First-principles data

When ordered InP0.5Sb0.5 (space group Cm) is calculated with PBEsol, the Hill-averaged shear modulus GH is 25.31 GPa, the Young's modulus (Voigt–Reuss–Hill average) is 65.44 GPa, the ν_VRH is 0.293, the hardness (Vickers, empirical estimate) is 3.822 GPa, the speed of sound (longitudinal, polycrystalline) is 4.018 km s⁻¹ and the transverse wave speed cT in a polycrystalline solid is 2.175 km s⁻¹.
When Al2AgCuO4 (space group P-3m1) (periodic 2/2 multilayer) is calculated with PET-OMat-S (machine-learned potential), the Hill-averaged shear modulus GH is 69.29 GPa, the Young's modulus (Voigt–Reuss–Hill average) is 181.0 GPa, the ν_VRH is 0.306, the speed of sound (longitudinal, polycrystalline) is 6.670 km s⁻¹, the transverse wave speed cT in a polycrystalline solid is 3.527 km s⁻¹ and the Debye temperature (elastic) is 531.3 K.
When ZnRa2TeO6 (space group Fm-3m) is calculated with PBEsol, the Hill-averaged shear modulus GH is 44.66 GPa, the Young's modulus (Voigt–Reuss–Hill average) is 119.7 GPa, the C11 is 145.2 GPa, the C12 is 113.8 GPa and the C44 is 86.98 GPa.
When CdHgSTe (space group Pmm2) is calculated with PBEsol, the Hill-averaged shear modulus GH is 13.77 GPa, the Young's modulus (Voigt–Reuss–Hill average) is 37.80 GPa, the ν_VRH is 0.372, the speed of sound (longitudinal, polycrystalline) is 3.188 km s⁻¹, the transverse wave speed cT in a polycrystalline solid is 1.438 km s⁻¹ and the Debye temperature (elastic) is 156.3 K.
When ordered Cd0.25Hg0.25Zn0.5Te0.25Se0.75 (space group Cm) is calculated with PBEsol, the Hill-averaged shear modulus GH is 19.50 GPa, the Young's modulus (Voigt–Reuss–Hill average) is 52.22 GPa, the highest phonon frequency at q = 0 for the cell used in the calculation is 199.1 cm^-1, the alloy formation enthalpy from the P-42m parent compounds CdHgZn2Se4 and CdHgZn2Te4 is 12.59 meV/atom, the ν_VRH is 0.339 and the speed of sound (longitudinal, polycrystalline) is 3.563 km s⁻¹.
When NbLuYAsO8 (space group I-4m2) is calculated with PET-OMAD-S (machine-learned potential), the Hill-averaged shear modulus GH is 39.33 GPa, the Young's modulus (Voigt–Reuss–Hill average) is 106.4 GPa, the C11 is 190.1 GPa, the C12 is 60.10 GPa, the C13 is 84.53 GPa and the C33 is 263.1 GPa.
When TlBaO6I (space group P312) is calculated with PBEsol, the Hill-averaged shear modulus GH is 28.47 GPa, the Young's modulus (Voigt–Reuss–Hill average) is 76.00 GPa, the C11 is 149.9 GPa, the C12 is 92.18 GPa and the C13 is 45.88 GPa.
We ran HSE06 on ZnPt2Sc3 (space group P4/mmm) and found that its Hill-averaged shear modulus GH is 56.01 GPa, its Young's modulus (Voigt–Reuss–Hill average) is 144.3 GPa, its C11 is 180.4 GPa, its C12 is 96.33 GPa, its C13 is 74.97 GPa and its C33 is 170.0 GPa.
When PtTeO4 (space group I-4) is calculated with PBEsol, the Hill-averaged shear modulus GH is 15.62 GPa, the Young's modulus (Voigt–Reuss–Hill average) is 40.98 GPa, the C11 is 116.6 GPa, the C12 is 8.48 GPa, the C13 is 32.09 GPa and the C33 is 28.05 GPa.
We ran PBEsol on CuLu3O6 (space group P-1) and found that its Hill-averaged shear modulus GH is 71.99 GPa, its Young's modulus (Voigt–Reuss–Hill average) is 188.4 GPa, its ν_VRH is 0.308, its speed of sound (longitudinal, polycrystalline) is 5.247 km s⁻¹ and its transverse wave speed cT in a polycrystalline solid is 2.763 km s⁻¹.
When AlYCO (space group P63mc) is calculated with MACE-MPA-0+D3(BJ) (machine-learned potential), the Hill-averaged shear modulus GH is 93.52 GPa, the Young's modulus (Voigt–Reuss–Hill average) is 233.9 GPa, the C11 is 296.2 GPa, the C12 is 98.75 GPa, the C13 is 98.77 GPa and the C33 is 230.6 GPa.
We ran MACE-MPA-0+D3(BJ) (machine-learned potential) on As4Se3 (space group R-3m) and found that its Hill-averaged shear modulus GH is 24.69 GPa, its Young's modulus (Voigt–Reuss–Hill average) is 64.21 GPa, its C11 is 109.9 GPa, its C12 is 41.07 GPa, its C13 is 41.28 GPa and its C33 is 52.16 GPa.